DFT results

We ran r2SCAN+rVV10 on GaPbIO₆ (P312) and found that its ΔHf is -1.18 eV/atom.
We ran GGA-PBEsol on Cd₂Zn₂SeS₃ (C2) and found that its theoretical smallest direct gap is 1.229 eV.
We ran GGA-PBEsol on SrIrIn2 (Cmcm) and found that its density of states within about 0.4 eV of the Fermi energy is 0.498 states/eV per atom.
When ScNi4Au (F-43m) (+3.6% uniaxial strain along [111], other dimensions held) is calculated with GGA-PBEsol, the lowest optical phonon frequency at Γ (imaginary shown as negative) is 100.6 cm⁻¹.
We ran r²SCAN on B₇PSb₆ (I4̄m2) and found that its ΔHf is 0.27 eV/atom.
When Li₂MgHfSe₄ (P2/m) is calculated with HSE, the ΔHf is -1.46 eV/atom.
When Ta₄CoSi (I422) (-1.6% axial strain in the [110] direction) is calculated with GGA-PBEsol (remark: without LO-TO splitting), the highest phonon wavenumber at q = 0 (without LO–TO splitting) is 444 cm⁻¹.
When TmLa₂O₄I (P4/mmm) is calculated with r²SCAN, the ΔHf is -3.38 eV/atom.
When lithium niobate-type ZnGeO₃ is calculated with r²SCAN, the average volume per atom is 9.5 Å3/atom.
When CdZn₂S₃ (P3m1) (pressure: 1.5 GPa) is calculated with SCAN+rVV10, the average volume per atom is 20.6 Å3/atom.
When Mg₂ZnBi₂ (P3m1) is calculated with HSE, the density of states within about 0.2 eV of the Fermi energy is 0.091 states/eV per atom.
When PtB₂ (Pmmn) is calculated with TM, the average volume per atom is 9.7 Å3/atom.
We ran HSE on SrGaAlS₄ (P4/nbm) and found that its lowest optical phonon frequency at Γ (imaginary shown as negative) is 57.92 cm⁻¹.
We ran r²SCAN on LaPd2Sb (R-3m) and found that its average volume per atom is 22.4 Å3/atom.
We ran HSE on GdIr₃Pt₂ (Cmmm) and found that its average volume per atom is 17.4 Å3/atom.
When Lu₂Mn₃NiGa₄ (C222) is calculated with r²SCAN (remark: not the ground state), the density of states within about 0.2 eV of the Fermi energy is 0.562 states/eV per atom, the spin polarization around the Fermi energy is 7.68 % and the largest atomic spin magnetic moment is 3.822 μB.